DFT results

HSE run on H-adatom-decorated Hf_Mo in isolated 1L 2H-MoSe2 (remark: the same atoms are lower as another defect; not checked against measurements) finished: binding energy (positive if they attract) (between neutral defects) = 1.35 eV
rev-vdW-DF2 run on Zn on In's site beside a vacancy of Se in free-standing monolayer InSe (remark: not checked against measurements) finished: binding energy (positive if they attract) (between neutral defects) = 0.36 eV
rev-vdW-DF2 run on H-adatom-decorated Co_Mo in isolated 1L 2H-MoS2 (remark: not checked against measurements) finished: binding energy (positive if they attract) (between neutral defects) = 2.13 eV